DFT results

| Formula | Symmetry | System | Method | EA [eV] |
|---|---|---|---|---|
| Cr2O3 | - | (010) film, about 8 Å thick, with Al for the outermost Cr | MS-B86bl | 3.5 |
| ZrSnS4(100) surface | P21 | 12.5 Å slab | HSE12 | 5.7 |